Relaxed structures from a DFT study of Cr on Ga's site in GaAs (F-43m)

They can include metastable forms and reference structures, such as a clean host or a free molecule. Learned potentials proposed many of the starting structures, and made any amorphous part.

A periodic cell (As128CrGa127, charge +1, net moment 2 μB), relaxed in HSE06:
256
Lattice="-11.3671 11.3671 11.3671 11.3671 -11.3671 11.3671 11.3671 11.3671 -11.3671" pbc="T T T"
Ga 11.347 8.516 -8.517
Ga 8.517 11.348 -8.517
As 7.102 7.102 -7.103
As 12.79 7.105 -7.106
As 9.945 9.945 -7.096
As 7.106 12.79 -7.106
Ga 5.68 5.681 -5.681
Ga 11.36 5.683 -5.684
Ga 8.519 8.519 -5.676
Ga 5.683 11.36 -5.684
As 7.103 4.262 -4.261
As 12.787 4.265 -4.265
As 4.261 7.103 -4.262
As 9.945 7.103 -4.26
As 7.104 9.945 -4.261
As 4.265 12.787 -4.266
Ga 5.685 2.839 -2.839
Ga 11.365 2.843 -2.843
Ga 17.043 2.848 -2.848
Ga 2.839 5.686 -2.839
Ga 8.523 5.681 -2.839
Ga 14.205 5.686 -2.844
Ga 5.681 8.524 -2.839
Ga 11.366 8.524 -2.839
Ga 2.843 11.366 -2.843
Ga 8.525 11.366 -2.839
Ga 5.686 14.206 -2.844
Ga 2.848 17.042 -2.848
As 1.417 1.417 -1.417
As 7.107 1.421 -1.421
As 12.786 1.422 -1.422
As 18.463 1.422 -1.422
As 4.261 4.262 -1.423
As 9.946 4.263 -1.42
As 15.626 4.264 -1.422
As 1.421 7.109 -1.421
As 7.102 7.102 -1.421
As 12.787 7.104 -1.42
As 4.263 9.947 -1.421
As 9.945 9.945 -1.42
As 1.422 12.786 -1.422
As 7.105 12.787 -1.421
As 4.263 15.626 -1.422
As 1.422 18.463 -1.422
Cr 0 0.001 0
Ga 5.692 0 0
Ga 11.366 0 0
Ga 17.041 0 0
Ga 8.528 2.843 0.001
Ga 14.205 2.842 -0.001
Ga 2.851 2.851 0.02
Ga 0.001 5.693 0
Ga 5.684 5.684 0.007
Ga 11.367 5.684 0
Ga 2.843 8.529 0.001
Ga 8.524 8.524 0.001
Ga 0 11.367 0
Ga 5.684 11.367 0
Ga 2.842 14.206 -0.001
Ga 0 17.041 0
As 1.416 -1.417 1.416
As 7.108 -1.421 1.421
As 12.786 -1.422 1.422
As 18.463 -1.422 1.422
As -1.417 1.417 1.416
As 4.272 1.422 1.423
As 9.947 1.422 1.422
As 15.625 1.421 1.42
As 1.423 4.272 1.422
As 7.107 4.264 1.422
As 12.787 4.263 1.421
As -1.421 7.108 1.421
As 4.264 7.108 1.422
As 9.946 7.104 1.42
As 1.422 9.947 1.422
As 7.104 9.947 1.42
As -1.422 12.786 1.422
As 4.263 12.787 1.421
As 1.42 15.625 1.421
As -1.422 18.463 1.422
Ga 5.685 -2.839 2.839
Ga 11.365 -2.843 2.843
Ga 17.043 -2.848 2.848
Ga 8.528 0.001 2.843
Ga 14.205 -0.001 2.842
Ga 5.691 2.849 2.849
Ga 11.368 2.843 2.843
Ga 17.048 2.838 2.838
Ga -2.839 5.686 2.839
Ga 2.849 5.692 2.849
Ga 8.528 5.687 2.844
Ga 14.21 5.681 2.839
Ga 0.001 8.528 2.843
Ga 5.686 8.529 2.844
Ga 11.368 8.525 2.839
Ga -2.844 11.365 2.843
Ga 2.843 11.369 2.843
Ga 8.524 11.369 2.839
Ga -0.002 14.205 2.843
Ga 5.68 14.211 2.839
Ga -2.848 17.042 2.848
Ga 2.838 17.048 2.839
Ga 2.851 0.019 2.85
Ga 0.02 2.851 2.85
As 7.103 -4.262 4.262
As 12.787 -4.265 4.265
As 4.261 -1.423 4.261
As 9.946 -1.42 4.263
As 15.627 -1.422 4.263
As 1.423 1.422 4.271
As 7.107 1.422 4.264
As 12.787 1.42 4.263
As -1.423 4.261 4.261
As 4.265 4.265 4.266
As 9.946 4.265 4.265
As 15.631 4.261 4.261
As -4.262 7.103 4.261
As 1.422 7.107 4.264
As 7.106 7.106 4.265
As 12.788 7.103 4.26
As -1.421 9.946 4.263
As 4.265 9.947 4.266
As 9.946 9.947 4.259
As -4.266 12.787 4.265
As 1.42 12.787 4.263
As 7.103 12.789 4.26
As -1.423 15.626 4.264
As 4.261 15.631 4.262
Ga 5.68 -5.68 5.681
Ga 11.36 -5.683 5.683
Ga 2.839 -2.839 5.686
Ga 8.523 -2.839 5.681
Ga 14.206 -2.843 5.686
Ga 0.001 0 5.692
Ga 5.683 0.006 5.684
Ga 11.367 0 5.684
Ga -2.839 2.838 5.685
Ga 2.848 2.848 5.692
Ga 8.528 2.844 5.687
Ga 14.21 2.839 5.681
Ga -5.681 5.68 5.68
Ga 0.006 5.684 5.684
Ga 5.687 5.687 5.688
Ga 11.373 5.683 5.684
Ga -2.84 8.523 5.681
Ga 2.843 8.528 5.687
Ga 8.528 8.529 5.682
Ga -5.684 11.36 5.683
Ga -0.001 11.367 5.684
Ga 5.683 11.374 5.684
Ga -2.844 14.206 5.686
Ga 2.838 14.21 5.681
As 7.102 -7.102 7.103
As 12.79 -7.105 7.106
As 4.261 -4.262 7.103
As 9.945 -4.26 7.104
As 1.421 -1.421 7.108
As 7.102 -1.421 7.102
As 12.788 -1.42 7.104
As -1.42 1.421 7.107
As 4.264 1.422 7.108
As 9.946 1.42 7.105
As -4.261 4.261 7.102
As 1.422 4.264 7.107
As 7.105 4.264 7.106
As 12.788 4.259 7.103
As -7.103 7.102 7.102
As -1.421 7.102 7.102
As 4.264 7.106 7.106
As 9.944 7.106 7.106
As -4.261 9.945 7.103
As 1.419 9.946 7.105
As 7.106 9.944 7.106
As -7.106 12.79 7.106
As -1.421 12.787 7.105
As 4.259 12.789 7.104
Ga 11.347 -8.516 8.516
Ga 8.519 -5.676 8.519
Ga 5.68 -2.839 8.524
Ga 11.366 -2.839 8.525
Ga 2.842 0.001 8.528
Ga 8.524 0.001 8.524
Ga 0.001 2.842 8.528
Ga 5.686 2.843 8.529
Ga 11.368 2.838 8.525
Ga -2.839 5.681 8.523
Ga 2.843 5.686 8.529
Ga 8.528 5.681 8.529
Ga -5.676 8.518 8.519
Ga 0.001 8.524 8.524
Ga 5.681 8.529 8.529
Ga 11.386 8.516 8.516
Ga -8.517 11.348 8.517
Ga -2.84 11.366 8.525
Ga 2.838 11.368 8.525
Ga 8.517 11.386 8.517
As 9.945 -7.096 9.945
As 7.103 -4.26 9.946
As 4.262 -1.421 9.947
As 9.945 -1.42 9.945
As 1.422 1.422 9.947
As 7.104 1.42 9.947
As -1.421 4.263 9.947
As 4.265 4.265 9.947
As 9.946 4.258 9.947
As -4.26 7.103 9.945
As 1.419 7.104 9.947
As 7.106 7.106 9.944
As -7.096 9.945 9.945
As -1.421 9.945 9.945
As 4.258 9.946 9.947
As 9.951 9.95 9.951
Ga 8.517 -8.516 11.348
Ga -8.516 8.516 11.347
Ga 5.683 -5.684 11.361
Ga 2.843 -2.843 11.366
Ga 8.525 -2.839 11.366
Ga 0 0 11.367
Ga 5.683 0 11.368
Ga -2.843 2.843 11.365
Ga 2.842 2.843 11.369
Ga 8.524 2.838 11.369
Ga -5.684 5.683 11.36
Ga -0.001 5.684 11.367
Ga 5.683 5.683 11.374
Ga -2.84 8.525 11.366
Ga 2.838 8.525 11.368
Ga 8.516 8.516 11.387
As 7.106 -7.106 12.79
As 4.264 -4.265 12.788
As 1.421 -1.422 12.787
As 7.104 -1.421 12.788
As -1.422 1.422 12.787
As 4.262 1.42 12.787
As -4.265 4.265 12.788
As 1.42 4.263 12.787
As 7.103 4.259 12.789
As -7.106 7.105 12.79
As -1.421 7.104 12.788
As 4.259 7.103 12.789
Ga 5.686 -2.844 14.206
Ga 2.842 -0.001 14.206
Ga -0.002 2.843 14.206
Ga 5.68 2.839 14.211
Ga -2.844 5.686 14.206
Ga 2.838 5.681 14.211
As 4.263 -1.422 15.627
As 1.42 1.421 15.626
As -1.422 4.264 15.627
As 4.261 4.262 15.631
Ga 2.848 -2.849 17.043
Ga 0 0 17.042
Ga -2.849 2.848 17.043
Ga 2.838 2.839 17.048
As 1.422 -1.422 18.463
As -1.422 1.422 18.463

A periodic cell (As128CrGa127, net moment 3 μB), relaxed in HSE06:
256
Lattice="-11.3671 11.3671 11.3671 11.3671 -11.3671 11.3671 11.3671 11.3671 -11.3671" pbc="T T T"
Ga 11.389 8.543 -8.521
Ga 8.534 11.36 -8.535
As 7.104 7.108 -7.105
As 12.793 7.105 -7.098
As 9.95 9.947 -7.101
As 7.11 12.784 -7.111
Ga 5.683 5.684 -5.684
Ga 11.366 5.686 -5.682
Ga 8.525 8.527 -5.683
Ga 5.685 11.364 -5.686
Ga 8.527 14.205 -5.685
As 7.101 4.261 -4.262
As 12.786 4.264 -4.263
As 4.259 7.098 -4.26
As 9.944 7.105 -4.261
As 7.102 9.945 -4.261
As 4.264 12.789 -4.265
As 9.945 12.786 -4.26
Ga 5.681 2.838 -2.84
Ga 11.366 2.842 -2.843
Ga 17.04 2.845 -2.846
Ga 2.838 5.672 -2.839
Ga 8.523 5.682 -2.842
Ga 14.206 5.684 -2.84
Ga 5.679 8.522 -2.841
Ga 11.365 8.526 -2.84
Ga 2.841 11.368 -2.843
Ga 8.521 11.368 -2.841
Ga 5.679 14.214 -2.842
Ga 2.833 17.07 -2.834
As 1.391 1.393 -1.391
As 12.786 1.42 -1.422
As 4.255 4.248 -1.416
As 9.946 4.262 -1.422
As 15.625 4.262 -1.42
As 1.419 7.097 -1.42
As 7.099 7.1 -1.421
As 12.787 7.105 -1.42
As 4.26 9.945 -1.422
As 9.942 9.946 -1.421
As 1.42 12.791 -1.422
As 7.1 12.791 -1.421
As 4.257 15.639 -1.423
As 1.411 18.503 -1.414
Ga 5.687 0.001 0.004
Ga 2.834 2.819 0.009
Ga 8.526 2.84 -0.001
Ga 14.206 2.84 0
Ga 19.9 2.817 -0.009
Ga -0.001 5.673 0
Ga 5.678 5.676 0
Ga 11.366 5.683 0
Ga 17.055 5.675 -0.001
Ga 2.839 8.522 -0.003
Ga 8.521 8.523 -0.001
Ga -0.001 11.369 0
Ga 5.679 11.368 -0.002
Ga 11.366 11.365 0
Ga 2.839 14.216 -0.002
Ga -0.001 17.066 0
As 7.108 -1.421 1.423
As 12.787 -1.421 1.423
As -1.39 1.393 1.392
As 4.275 1.42 1.434
As 9.947 1.42 1.421
As 15.627 1.419 1.421
As 18.478 4.248 1.415
As 1.422 4.255 1.423
As 7.108 4.262 1.42
As 12.787 4.262 1.421
As -1.421 7.097 1.42
As 4.259 7.1 1.418
As 9.946 7.105 1.419
As 1.415 9.943 1.415
As 7.1 9.946 1.418
As -1.422 12.791 1.421
As 4.257 12.791 1.417
As 9.945 12.787 1.419
As 1.418 15.638 1.418
As -1.414 18.503 1.412
As 1.496 -1.374 1.498
Ga 5.693 -2.843 2.848
Ga 11.367 -2.844 2.845
Ga 17.049 -2.84 2.841
Ga 8.527 0 2.845
Ga 14.207 0.001 2.844
Ga 0.008 2.819 2.836
Ga 5.693 2.845 2.846
Ga 11.367 2.841 2.842
Ga 17.051 2.838 2.839
Ga -2.839 5.672 2.838
Ga 2.841 5.679 2.841
Ga 8.526 5.684 2.839
Ga 14.21 5.682 2.841
Ga -0.003 8.522 2.839
Ga 5.678 8.523 2.836
Ga 11.367 8.526 2.84
Ga -2.843 11.368 2.842
Ga 2.829 11.37 2.83
Ga 8.521 11.367 2.838
Ga -0.003 14.216 2.839
Ga 5.68 14.211 2.837
Ga -2.835 17.07 2.834
Ga 2.842 17.053 2.843
Ga 2.91 0.004 2.911
As 4.243 9.943 4.243
As 7.11 -4.266 4.266
As 12.787 -4.267 4.267
As 4.307 -1.429 4.308
As 9.948 -1.421 4.266
As 15.627 -1.422 4.264
As 1.434 1.42 4.276
As 7.111 1.422 4.269
As 12.787 1.423 4.266
As -1.417 4.249 4.256
As 4.264 4.261 4.264
As 9.947 4.264 4.261
As 15.631 4.261 4.262
As -4.261 7.098 4.259
As 1.417 7.1 4.259
As 7.1 7.101 4.255
As 12.789 7.105 4.26
As -1.422 9.945 4.26
As 9.943 9.946 4.258
As -4.266 12.789 4.264
As 1.416 12.791 4.258
As 7.097 12.789 4.255
As -1.423 15.639 4.258
As 4.261 15.631 4.262
Ga 5.683 -5.684 5.684
Ga 2.847 -2.843 5.693
Ga 8.53 -2.844 5.687
Ga 14.207 -2.845 5.686
Ga 0.003 0.001 5.688
Ga 5.712 0.003 5.712
Ga 11.368 0.001 5.687
Ga 2.845 2.845 5.693
Ga 8.529 2.844 5.686
Ga 14.208 2.846 5.686
Ga -5.685 5.684 5.684
Ga 0 5.676 5.679
Ga 5.682 5.683 5.683
Ga 11.367 5.685 5.68
Ga -2.842 8.522 5.68
Ga 2.835 8.523 5.679
Ga 8.518 8.524 5.673
Ga -5.687 11.364 5.686
Ga -0.002 11.368 5.68
Ga 5.654 11.37 5.654
Ga 11.362 11.368 5.679
Ga -2.843 14.214 5.68
Ga 2.836 14.211 5.68
As 4.265 -4.266 7.111
As 9.948 -4.267 7.107
As 1.422 -1.422 7.109
As 7.123 -1.424 7.123
As 12.788 -1.422 7.106
As 4.268 1.422 7.112
As 9.949 1.424 7.109
As -4.263 4.261 7.102
As 1.419 4.263 7.109
As 7.104 4.263 7.104
As 12.789 4.272 7.108
As -7.105 7.108 7.104
As -1.421 7.1 7.1
As 4.255 7.101 7.1
As 9.939 7.104 7.096
As -4.262 9.945 7.102
As 1.417 9.946 7.101
As 7.057 9.937 7.058
As 12.782 9.947 7.101
As -7.112 12.784 7.111
As -1.422 12.791 7.1
As 4.255 12.789 7.098
As 9.932 12.787 7.091
As 7.102 15.628 7.102
Ga 8.525 -5.689 8.525
Ga 5.687 -2.844 8.531
Ga 11.368 -2.845 8.527
Ga 2.844 0 8.528
Ga 8.536 0.002 8.536
Ga -0.002 2.84 8.527
Ga 5.686 2.844 8.53
Ga 11.368 2.849 8.527
Ga -2.842 5.682 8.523
Ga 2.838 5.684 8.527
Ga 8.523 5.686 8.523
Ga -5.684 8.527 8.526
Ga -0.001 8.523 8.522
Ga 5.673 8.524 8.518
Ga 11.342 8.541 8.519
Ga -8.536 11.36 8.534
Ga -2.841 11.368 8.522
Ga 2.838 11.367 8.522
Ga 8.455 11.369 8.455
As 9.944 -7.113 9.944
As 7.107 -4.267 9.948
As 4.265 -1.421 9.949
As 1.42 1.42 9.947
As 7.108 1.424 9.95
As -1.422 4.263 9.946
As 4.261 4.264 9.947
As 9.947 4.271 9.948
As -4.262 7.105 9.944
As 1.419 7.106 9.947
As 7.096 7.104 9.94
As -1.421 9.946 9.943
As 4.257 9.946 9.944
As 9.868 9.99 9.867
As -4.261 12.786 9.945
As 7.091 12.786 9.932
As 9.951 -1.424 9.951
As -7.102 9.947 9.951
Ga 8.519 8.542 11.343
Ga 2.844 -2.844 11.367
Ga 8.527 -2.845 11.369
Ga 5.686 0.001 11.368
Ga -2.844 2.842 11.366
Ga 2.842 2.841 11.367
Ga 8.527 2.849 11.368
Ga -5.683 5.686 11.366
Ga -0.001 5.684 11.367
Ga 5.68 5.685 11.368
Ga -8.523 8.544 11.39
Ga -2.841 8.526 11.366
Ga 2.839 8.526 11.368
Cr 11.365 11.249 11.366
Ga -0.001 11.365 11.367
Ga 5.679 11.368 11.362
As 4.266 -4.267 12.787
As 1.423 -1.421 12.787
As 7.106 -1.422 12.788
As 4.266 1.423 12.788
As -4.263 4.264 12.786
As 1.42 4.263 12.787
As 7.108 4.272 12.789
As -7.1 7.106 12.793
As -1.42 7.106 12.787
As 4.26 7.105 12.789
As 7.101 9.947 12.783
Ga 5.686 -2.845 14.208
Ga 2.844 0.001 14.207
Ga 0 2.84 14.206
Ga 5.686 2.846 14.209
Ga -2.84 5.684 14.207
Ga 2.84 5.682 14.21
As 4.263 -1.422 15.628
As 1.42 1.419 15.627
As -1.421 4.263 15.625
As 4.261 4.261 15.632
Ga 2.84 -2.84 17.049
Ga -2.847 2.845 17.04
Ga 2.839 2.838 17.052
Ga -0.002 5.676 17.055
As 1.415 4.248 18.478
Ga -0.01 2.818 19.899

A periodic cell (As128CrGa127, charge -1, net moment 4 μB), relaxed in HSE06:
256
Lattice="-11.3671 11.3671 11.3671 11.3671 -11.3671 11.3671 11.3671 11.3671 -11.3671" pbc="T T T"
Ga 11.373 8.523 -8.517
Ga 8.571 11.351 -8.479
As 7.104 7.109 -7.097
As 12.795 7.1 -7.099
As 9.987 9.941 -7.063
As 7.109 12.784 -7.101
Ga 5.688 5.688 -5.682
Ga 11.372 5.679 -5.678
Ga 8.532 8.523 -5.677
Ga 8.52 14.203 -5.683
As 7.104 4.263 -4.261
As 4.263 7.107 -4.26
As 9.951 7.1 -4.255
As 15.632 7.089 -4.254
As 7.106 9.947 -4.26
As 4.26 12.788 -4.26
As 7.103 15.628 -4.26
Ga 5.684 2.841 -2.842
Ga 11.366 2.836 -2.837
Ga 2.845 5.686 -2.843
Ga 8.526 5.682 -2.838
Ga 14.223 5.653 -2.827
Ga 5.685 8.528 -2.842
Ga 11.377 8.517 -2.834
Ga 8.53 11.364 -2.841
Ga 5.682 14.207 -2.842
Ga 2.84 17.053 -2.838
As 15.637 4.217 -1.413
As 4.263 4.262 -1.421
As 9.944 4.261 -1.419
As 1.422 7.105 -1.42
As 7.104 7.106 -1.419
As 12.796 7.089 -1.418
As 4.261 9.949 -1.421
As 9.952 9.944 -1.419
As 7.105 12.786 -1.421
As 4.262 15.629 -1.419
As 1.423 18.474 -1.419
Ga 5.683 0 0
Ga 11.369 0 0
Cr 17.05 0 0
Ga 22.732 0 0
Ga 2.841 2.84 -0.001
Ga 8.525 2.84 0.002
Ga 14.213 2.802 0.038
Ga 19.888 2.803 -0.037
Ga 5.683 5.684 0
Ga 11.365 5.679 0.006
Ga 17.05 5.65 0
Ga 2.841 8.527 -0.001
Ga 8.526 8.527 0.001
Ga 14.213 8.513 0.002
Ga 5.683 11.367 0
Ga 2.841 14.208 0.001
Ga 0.001 17.055 0.006
As 1.423 -1.42 1.424
As 7.104 -1.418 1.423
As 12.784 -1.417 1.427
As -1.418 1.417 1.426
As 4.262 1.419 1.422
As 9.944 1.421 1.424
As 18.463 4.217 1.413
As 1.423 4.261 1.42
As 7.103 4.262 1.421
As 12.78 4.259 1.422
As 4.262 7.106 1.42
As 9.944 7.105 1.421
As 15.632 7.087 1.419
As 1.414 9.944 1.419
As 7.105 9.949 1.421
As 4.261 12.786 1.421
As 1.422 15.63 1.421
As -1.414 18.476 1.421
As 18.526 -1.375 1.476
As 15.574 1.375 1.477
Ga 5.684 -2.84 2.843
Ga 11.366 -2.835 2.838
Ga 17.087 -2.802 2.837
Ga 2.842 -0.003 2.847
Ga 8.524 0.003 2.847
Ga 0 2.836 2.837
Ga 5.682 2.841 2.843
Ga 11.36 2.845 2.85
Ga 17.013 2.803 2.837
Ga 2.84 5.682 2.838
Ga 8.521 5.686 2.843
Ga 14.206 5.672 2.845
Ga -0.01 8.517 2.835
Ga 5.682 8.528 2.842
Ga 11.368 8.523 2.84
Ga 2.837 11.364 2.842
Ga 8.53 11.37 2.841
Ga -0.002 14.211 2.841
Ga 5.685 14.207 2.842
Ga 2.845 17.049 2.843
Ga -2.839 17.063 2.845
Ga 14.162 0.016 2.888
As -1.441 9.941 4.244
As 7.104 -4.262 4.261
As 12.789 -4.254 4.261
As 4.264 -1.423 4.269
As 9.941 -1.421 4.268
As 15.624 -1.416 4.267
As 1.425 1.421 4.268
As 7.102 1.424 4.269
As 12.746 1.426 4.304
As -1.423 4.255 4.261
As 4.263 4.263 4.261
As 9.938 4.267 4.268
As 15.629 4.259 4.271
As 1.415 7.1 4.256
As 7.103 7.107 4.261
As 12.788 7.102 4.263
As 4.26 9.947 4.261
As 9.951 9.946 4.258
As 1.415 12.789 4.258
As 7.107 12.788 4.261
As -1.421 15.633 4.263
As 4.263 15.628 4.261
Ga 11.372 -5.679 5.679
Ga 2.849 -2.85 5.694
Ga 8.523 -2.844 5.686
Ga 14.213 -2.835 5.684
Ga 0.025 -0.002 5.71
Ga 5.683 0 5.69
Ga 11.341 0.002 5.71
Ga 17.05 0 5.682
Ga 2.843 2.844 5.686
Ga 14.201 2.845 5.69
Ga 8.517 2.851 5.694
Ga -0.006 5.679 5.679
Ga 5.678 5.688 5.682
Ga 11.362 5.688 5.689
Ga 17.045 5.68 5.685
Ga -2.85 8.517 5.674
Ga 2.834 8.523 5.677
Ga 8.52 8.532 5.683
Ga -0.026 11.365 5.658
Ga 5.683 11.367 5.686
Ga -2.844 14.211 5.682
Ga 2.846 14.203 5.683
As 12.795 -7.1 7.099
As 9.946 -4.265 7.105
As 1.44 -1.426 7.124
As 7.101 -1.425 7.11
As 12.782 -1.421 7.109
As -1.416 1.422 7.109
As 4.265 1.425 7.11
As 9.926 1.426 7.124
As 1.42 4.266 7.105
As 7.101 4.278 7.113
As 12.782 4.267 7.112
As -7.104 7.105 7.107
As -1.429 7.1 7.099
As 4.262 7.108 7.097
As 9.944 7.113 7.106
As -4.265 9.944 7.098
As 1.379 9.941 7.064
As 7.109 9.951 7.101
As -1.426 12.789 7.1
As 4.257 12.784 7.101
As 1.422 15.622 7.106
As 7.104 15.626 7.097
Ga 8.528 -5.695 8.523
Ga 5.685 -2.854 8.53
Ga 11.365 -2.844 8.527
Ga 2.853 0 8.538
Ga 8.513 0 8.538
Ga 14.204 0.003 8.526
Ga 0.001 2.844 8.527
Ga 5.681 2.854 8.53
Ga 11.357 2.851 8.533
Ga -2.846 5.682 8.524
Ga 2.839 5.696 8.523
Ga 8.51 5.715 8.54
Ga -5.685 8.527 8.525
Ga -0.007 8.523 8.518
Ga 11.367 8.532 8.53
Ga 5.646 8.565 8.53
Ga -2.843 11.364 8.521
Ga 2.796 11.351 8.48
Ga 8.571 11.383 8.479
Ga 5.721 14.17 8.53
As 9.954 -7.108 9.946
As 7.102 -4.28 9.949
As 9.94 -1.425 9.949
As 1.426 1.425 9.949
As 12.781 1.424 9.948
As -1.423 4.263 9.947
As 4.265 4.28 9.949
As 9.938 4.278 9.949
As -4.264 7.106 9.946
As 1.413 7.108 9.946
As -7.105 9.949 9.945
As -1.423 9.947 9.944
As 4.207 9.991 9.891
As 9.95 9.951 9.941
As 7.16 12.742 9.891
As -9.945 12.788 9.944
As -4.263 12.786 9.945
As 1.417 12.784 9.941
As 4.268 -1.428 9.952
As 7.098 1.428 9.952
As 7.096 7.15 9.954
Ga 2.846 8.565 11.33
Ga 11.368 -5.687 11.362
Ga 8.52 -2.854 11.365
Ga 0.006 0 11.367
Ga 5.683 0 11.367
Ga 11.36 0 11.367
Ga -2.842 2.841 11.366
Ga 2.846 2.854 11.365
Ga 8.52 2.854 11.37
Ga -5.684 5.684 11.367
Ga -0.002 5.688 11.362
Ga 5.683 5.717 11.367
Ga -8.526 8.528 11.369
Ga -2.842 8.528 11.366
Ga 8.52 8.565 11.404
As 9.938 -4.278 12.786
As 1.426 -1.425 12.785
As 7.098 -1.428 12.782
As -1.415 1.424 12.786
As 4.268 1.428 12.782
As 9.94 1.425 12.786
As -4.263 4.262 12.787
As 1.429 4.278 12.786
As 7.102 4.28 12.786
As -7.104 7.106 12.788
As -1.423 7.107 12.787
As 4.27 7.15 12.78
Ga 8.51 -5.714 14.194
Ga 5.681 -2.854 14.204
Ga 2.854 0 14.197
Ga 8.513 0 14.197
Ga 0.01 2.851 14.202
Ga 5.685 2.854 14.204
Ga -2.841 5.686 14.205
Ga 2.856 5.715 14.194
As 7.102 -4.278 15.622
As 4.265 -1.425 15.624
As 1.44 1.426 15.611
As 7.101 1.425 15.624
As -1.416 4.267 15.623
As 4.265 4.278 15.622
Ga 2.843 -2.844 17.049
Ga 0.026 0.002 17.025
Ga 5.683 0 17.045
Ga -2.834 2.845 17.044
Ga 2.849 2.851 17.041
Ga -5.679 5.679 17.049
As -1.38 1.426 18.43
As 1.425 -1.421 18.467
As 4.264 1.424 18.465
Ga 2.842 0.003 19.888
Ga 0.006 2.845 19.885
